Simulation summary

At the r²SCAN level, V2MoNi (P4/mmm, tetragonal) (under 1.5 GPa) shows a calculated band gap of 0.00 eV.

According to GGA-PBEsol, Sr2RhFeSn2 (P-4m2, tetragonal) (remark: not the ground state) has a N(E) within ~0.2 eV of EF of 1.077 states/eV per atom, a spin polarisation near the Fermi level of -24.28 % and a maximum atom-resolved spin moment of 2.276 μ_B.